Calculated properties

We ran r2SCAN on HSE06 geometries on a nearest-neighbor V(Al)–V(O) pair in θ-Al2O3 (C2/m) (charge +2, spin 3/2, on the Al site with 4 O at a mean 1.77 Å and the O site with 3 Al at a mean 1.83 Å, about Cs symmetry, nucleus: Al with 6 O at 1.85 to 2.02 Å, 1.91 Å from the atom with the most spin, mean of 2 alike) (remark: the ground state is unsure; the isotropic part lacks core polarization) and found that its isotropic ²⁷Al hyperfine coupling a is -8.15 MHz and its axial ²⁷Al hyperfine coupling b (A∥ = a + 2b) is 0.37 MHz.

When P(N) in wurtzite AlN (P6_3mc) (charge +3, spin 1/2, about C1 symmetry, nucleus: Al with 3 N at 1.82 to 1.87 Å and 1 P at 2.22 Å, 2.22 Å from the atom with the most spin) is calculated with PBEsol on HSE06 geometries (remark: a lower, rearranged state exists; the isotropic part lacks core polarization), the isotropic ²⁷Al hyperfine coupling a is -10.9 MHz and the axial ²⁷Al hyperfine coupling b (A∥ = a + 2b) is -0.14 MHz.